DFT results

crystal & case & method & remark & result \\
\hline
Si$_{36}$N$_{22}$C$_{28}$H$_{54}$ model of a-SiCN:H at 39 at% H & reaction Si-C + NH3 → Si-NH2 + H-C of one molecule with one Si-C bond, one representative site, d(Si–C) = 1.85 Å, attacked Si bound to 1 N + 3 C, leaving C to 1 H + 3 Si, ∠Si–C–X = 104°, 111°, 116° & r2SCAN+rVV10 & the glass is a bond-switching model & zero-point vibrational energy correction for the pre-reactive complex with respect to the separated molecule and glass 0.03 eV; ΔE$_{ZPE}$ at the TS (vs. free gas + empty glass) 0.02 eV \\
a-Si:H with 10 at.% H (H$_{12}$Si$_{108}$ model) & reaction Si-H + H2 → Si-H + H2 of one molecule with one Si-H bond, at one 1.49 Å bond picked as typical, with the attacked Si bonded to 1 H and 3 Si, and the leaving H to 1 Si & r2SCAN+rVV10 & a learned potential made the glass; some cells of the glass have a lower form & zero-point vibrational energy correction for the pre-reactive complex with respect to the separated molecule and glass 0.10 eV \\